First-principles data

| Formula | Space group | Functional | Result |
|---|---|---|---|
| YIr6Ge3Si | P-6m2, hexagonal | r²SCAN | stiffness coefficient c11 389 GPa; stiffness coefficient c12 172 GPa; stiffness coefficient c13 173 GPa; stiffness coefficient c33 358 GPa; stiffness coefficient c44 105 GPa |
| La6OsCl10 | P-1, triclinic | r²SCAN+rVV10 | stiffness coefficient c24 0.9 GPa; stiffness coefficient c25 -0.3 GPa; stiffness coefficient c26 -4.7 GPa; stiffness coefficient c34 -3.7 GPa; stiffness coefficient c35 -3.8 GPa; stiffness coefficient c36 0.3 GPa |
| RbAgSb2S4 | C2/c | r²SCAN+rVV10 | stiffness coefficient c11 26.8 GPa; stiffness coefficient c12 17.8 GPa; stiffness coefficient c13 17.3 GPa; stiffness coefficient c22 36.9 GPa; stiffness coefficient c23 15.8 GPa; stiffness coefficient c33 36.8 GPa |
| CaPdSn2 | Cmcm, orthorhombic | r²SCAN | stiffness coefficient c44 18.0 GPa; stiffness coefficient c55 52.1 GPa; stiffness coefficient c66 21.9 GPa |
| La8NTe3S3 | R-3m, rhombohedral | r²SCAN+rVV10 | stiffness coefficient c11 107 GPa; stiffness coefficient c12 34.4 GPa; stiffness coefficient c13 47.1 GPa; stiffness coefficient c33 96.9 GPa; stiffness coefficient c44 46.4 GPa; stiffness coefficient c14 -19.6 GPa |
| C11H11NOS2 | P-1, triclinic | r²SCAN+rVV10 | stiffness coefficient c24 -1.6 GPa; stiffness coefficient c25 -1.2 GPa; stiffness coefficient c26 -1.4 GPa; stiffness coefficient c34 -2.6 GPa; stiffness coefficient c35 -1.3 GPa; stiffness coefficient c36 0.9 GPa |
| Sr2RhSi3 | Fmmm, orthorhombic | r²SCAN | stiffness coefficient c11 150 GPa; stiffness coefficient c12 25.9 GPa; stiffness coefficient c13 66.5 GPa; stiffness coefficient c22 102 GPa; stiffness coefficient c23 24.9 GPa; stiffness coefficient c33 155 GPa |
| La2Ni4GaSi | P-3m1, trigonal | r²SCAN | stiffness coefficient c11 186 GPa; stiffness coefficient c12 78.6 GPa; stiffness coefficient c13 67.2 GPa; stiffness coefficient c33 135 GPa; stiffness coefficient c44 17.9 GPa; stiffness coefficient c14 2.1 GPa |
| rock-salt ytterbium monoselenide | Fm-3m, cubic | r²SCAN+rVV10 | stiffness coefficient c11 160 GPa; stiffness coefficient c12 9.6 GPa; stiffness coefficient c44 32.8 GPa |
| C2H5CdN3O5S | P-1, triclinic | r²SCAN+rVV10 | stiffness coefficient c44 18.6 GPa; stiffness coefficient c55 17.6 GPa; stiffness coefficient c66 16.0 GPa; stiffness coefficient c14 -5.2 GPa; stiffness coefficient c15 -10.4 GPa; stiffness coefficient c16 0.2 GPa |
| In2CrF5 | P-1, triclinic | r²SCAN+U | stiffness coefficient c11 45.5 GPa; stiffness coefficient c12 12.1 GPa; stiffness coefficient c13 8.0 GPa; stiffness coefficient c22 80.8 GPa; stiffness coefficient c23 10.2 GPa; stiffness coefficient c33 6.8 GPa |
| Tm5(BO3)2F9 | C2/c, monoclinic | r²SCAN | stiffness coefficient c44 79.6 GPa; stiffness coefficient c55 58.3 GPa; stiffness coefficient c66 64.9 GPa; stiffness coefficient c15 17.0 GPa; stiffness coefficient c25 -12.5 GPa; stiffness coefficient c35 -7.7 GPa |
| Y4SiS3 | I4/mmm | r²SCAN | stiffness coefficient c11 217 GPa; stiffness coefficient c12 26.7 GPa; stiffness coefficient c13 26.3 GPa; stiffness coefficient c33 206 GPa; stiffness coefficient c44 42.7 GPa; stiffness coefficient c66 44.8 GPa |
| Tb2Ni2Sn | P4/mbm, tetragonal | r²SCAN | stiffness coefficient c11 139 GPa; stiffness coefficient c12 65.5 GPa; stiffness coefficient c13 77.7 GPa; stiffness coefficient c33 118 GPa; stiffness coefficient c44 46.3 GPa; stiffness coefficient c66 42.3 GPa |
| SrCaIr4 | F-43m | r²SCAN | stiffness coefficient c11 237 GPa; stiffness coefficient c12 135 GPa; stiffness coefficient c44 72.4 GPa |
| BaSiN2 | Cmce, orthorhombic | r²SCAN | stiffness coefficient c44 27.6 GPa; stiffness coefficient c55 28.8 GPa; stiffness coefficient c66 21.5 GPa |